Simulation summary

Formula & Space group & Method & Quadrupole coupling size (Hf) [MHz] & Highest NQR line (Hf) [MHz] \\
\hline
ScHf & R-3m & DFT (r2SCAN) & 811 & 174 \\